First-principles data

Calculations on Fr2BiNpO6 (Fm-3m, No. 225) with r2SCAN yield a formation energy of -2.08 eV per atom. Calculations on TeI2 (C2/m, No. 12) with r2SCAN+rVV10 yield a net magnetic moment of 0.00 μB per atom.